DFT results

HfO2 [P21/c, no. 14], shear along [001] on (110) with the remaining stresses relaxed, baddeleyite cell with a < b < c and β = 100° / r²SCAN (remark: this method missed its lab check) / theoretical shear strength normalised by the shear modulus 0.120